ZrAuZn2 (Fm-3m); HSE06; frequency of the lowest Γ-point optical mode (negative values denote imaginary frequencies): 95.88 1/cm